Calculations on cubic RuPb2H6 in Fm-3m with r2SCAN meta-GGA yield a V/N of 11.7 Å3/atom. Calculations on monoclinic OsPTe in P2_1/c with r2SCAN meta-GGA yield a V/N of 18.8 Å3/atom. With r2SCAN+U, we obtain for orthorhombic NiIrF7 in Imma a net magnetic moment μ of 0.00 μB per atom. With r2SCAN meta-GGA, we obtain for trigonal Mn2RuPd9 in P-3m1 an enthalpy of formation of -0.20 eV atom⁻¹. Calculations on orthorhombic PbO in Pmn2_1 with HSE06 hybrid DFT yield a calculated band gap of 2.55 eV. Experimentally, PbO (α-PbO litharge, tetragonal, P4/nmm) has a band gap of 1.92 eV. Calculations on Li4CaEuSi2 in R-3m with r2SCAN+rVV10 yield a B0 of 43 GPa. With r2SCAN+U, we obtain for monoclinic Na3VF6 an enthalpy of formation of -3.13 eV atom⁻¹. Calculations on cubic KRuCl6 in F-43m with r2SCAN+rVV10 yield a calculated smallest direct gap of 0.64 eV.